{"compound": "ordered Ba0.5Ca0.5Au5", "space_group": "Pmmm, #47", "system": "neutral V_Au (site 1 of 5), 24-atom supercell, referenced to the pure elements", "method": "DFT (r2SCAN)", "formation energy [eV]": 0.54}
{"compound": "antifluorite Li2S", "space_group": "Fm-3m", "system": "neutral H interstitial, 48-atom cell, S-rich", "method": "DFT (PBEsol)", "formation energy [eV]": 1.94}
{"compound": "ordered Sr0.5Ca0.5Ga2", "space_group": "F-43m, #216", "system": "neutral V_Sr, 48-atom supercell, referenced to the pure elements", "method": "DFT (r2SCAN)", "formation energy [eV]": 1.60}
{"compound": "Ga3As2Sb", "space_group": "R3, #146", "system": "neutral Sb_i, 24-atom supercell, referenced to the pure elements", "method": "DFT (r2SCAN)", "formation energy [eV]": 3.73}
{"compound": "Li10N3Br", "space_group": "P-6m2, #187", "system": "neutral V_Li (12-fold site), 28-atom supercell, referenced to the pure elements", "method": "BLYP", "formation energy [eV]": 2.70}
{"compound": "HfTiNi2Si8", "space_group": "P1", "system": "neutral Si vacancy (site 1 of 8), 36-atom cell, from the pure elements", "method": "r2SCAN+rVV10", "remark": "doubtful: a label or description may not fit the structure that was computed", "formation energy [eV]": 0.70}
{"compound": "In8PAs3Sb4", "space_group": "Pm, #6", "system": "neutral As_In (site 8 of 8), 32-atom supercell, referenced to the pure elements", "method": "MS0", "remark": "doubtful: it includes the strain energy of another functional's geometry", "formation energy [eV]": 1.55}
{"compound": "MgTiPdIn", "space_group": "P4mm, #99", "system": "neutral Ti_In, 32-atom supercell, referenced to the pure elements", "method": "hybrid DFT (HSE06)", "remark": "doubtful: it includes the strain energy of another functional's geometry", "formation energy [eV]": 0.25}
{"compound": "YTi2Al4", "space_group": "I4/mmm, #139", "system": "neutral N_i, 28-atom supercell, referenced to the pure elements", "method": "DFT (PBEsol)", "formation energy [eV]": -2.00}
{"compound": "Ti2Se3", "space_group": "P21/m, #11", "system": "neutral Ti_i, 30-atom simulation cell, Se-rich chemical potentials", "method": "DFT (PBEsol)", "formation energy [eV]": 1.70}
{"compound": "InYAl2N4", "space_group": "P3m1", "system": "neutral Y-on-In antisite, under +3% of biaxial strain in the (0001) plane (on the ordered crystal's own axes), 32-atom cell, from the pure elements", "method": "hybrid DFT (HSE06)", "remark": "doubtful: it includes the strain energy of another functional's geometry", "formation energy [eV]": -3.05}
{"compound": "Mg5Sc3", "space_group": "I4/mmm, #139", "system": "neutral V_Sc (14-fold site), 32-atom simulation cell, Mg-rich chemical potentials", "method": "SCAN", "remark": "doubtful: it includes the strain energy of another functional's geometry", "formation energy [eV]": 1.17}
{"compound": "YbPtSb", "space_group": "F-43m, #216", "system": "neutral V_Pt, 24-atom supercell, referenced to the pure elements", "method": "hybrid DFT (HSE06)", "remark": "doubtful: it includes the strain energy of another functional's geometry", "formation energy [eV]": 0.62}
{"compound": "Sc2Ru4GaAl", "space_group": "P4/mmm, #123", "system": "neutral Ga_Al, 32-atom supercell, referenced to the pure elements", "method": "DFT (r2SCAN)", "formation energy [eV]": 0.56}
{"compound": "Ta2MoSi2C5", "space_group": "P3m1, #156", "system": "neutral C_Mo, 40-atom supercell, referenced to the pure elements", "method": "DFT (r2SCAN)", "formation energy [eV]": 2.54}
{"compound": "ordered Mg0.2Zn0.8", "space_group": "C2/m, #12", "system": "neutral V_Zn, 30-atom simulation cell, Zn-rich chemical potentials", "method": "N12", "remark": "doubtful: it includes the strain energy of another functional's geometry", "formation energy [eV]": 0.64}